Fe2ScIn3S8 (R-3m), +1.5% biaxial strain in the (0001) plane by GGA-PBE → volume per atom 22 Å³ per atom
Ga5AlN5P (P3m1), at 16 GPa by DFT-LDA → electronic density of states near the Fermi level (within about 0.4 eV) 0.063 states/eV per atom
Al4PAs3 (R3m) by GGA-PBEsol → static dielectric constant ε_0 11
Ru3Cu4Al3 (Pm) by revTPSS → calculated bandgap 0.0 eV
LaCr3B4O12 (R32) by r2SCAN meta-GGA → max. atomic spin moment m_s 2.890 μ_B
CuPt-ordered Ga2PAs by GGA-PBE → volume per atom 22 Å³ per atom
Sn3GeO8 (C2/m), -3% biaxial strain in the (001) plane by PET-OMat-S (machine-learned potential) → volume per atom 12 Å³ per atom
alpha-cesium lead iodide (Pm-3m) by GGA-PBE → bulk modulus 15 GPa; vs experimental value: CsPbI3 (orthorhombic Pnma): bulk modulus 27.7 GPa (298 K, synchrotron XRD)
HfSnO4 (Pnc2) by WC → calculated minimum direct energy gap 2.689 eV
Nb2NAsO (P2/m) by MACE-MPA-0 (machine-learned potential) (remark: doubtful: it relaxed to a cell whose proportions differ from the given one's by over 8%) → volume per atom 19 Å³ per atom
Nb2Se5 (Cmmm) by GGA-PBE (remark: doubtful) → DOS at the Fermi level 0.863 states/eV per atom
Fe2PdNiB2 (Cm), +4.5% shear strain between [100] and [010] by GGA-PBEsol → electronic density of states near the Fermi level (within about 0.4 eV) 0.740 states/eV per atom, DOS spin polarization near E_F -34.73 %, max. atomic spin moment m_s 2.275 μ_B, strain energy 4.970 meV/atom, shear stress τ 3.739 GPa
Ca2AlTaO6 (I4/m), at 4 GPa by DFT-LDA → volume per atom 11 Å³ per atom
Ga2AlSb3 (Pm), +2% uniaxial strain along [001], other dimensions held by DFT-LDA (remark: doubtful: the gap is so narrow that the bands may be crossed or inverted) → calculated minimum direct energy gap 0.063 eV
PbSn4Se5 (I4/mmm), -0.8% biaxial strain in the (001) plane by GGA-PBEsol → strain perpendicular to the (001) plane 0.130 %
Ga7P3Sb4 (Imm2) by r2SCAN meta-GGA → calculated minimum direct energy gap 0.296 eV